DFT results

r²SCAN predicts that the (001) face of ordered Ge0.2Si0.8 (I41/amd, no. 141) (13.7 Å film, hydrogen-capped) has an E_vac − E_CBM of 3.87 eV. BEEF-vdW gives a neutral chromium vacancy defect (v(Cr)) in CrAl2 (Cmcm, no. 63) (48-atom cell, Cr-rich) (remark: doubtful: it includes the strain energy of another functional's geometry) an energy of formation of 1.16 eV. rev-vdW-DF2+U gives the (100) surface of rutile CrO2 (P42/mnm) (6.6 Å film) a work function of 6.97 eV. rev-vdW-DF2 predicts that a neutral selenium vacancy defect (v(Se)) in ordered WS0.5Se0.5Te (P3m1, no. 156) (24-atom cell, from the pure elements) has an energy of formation of 3.56 eV.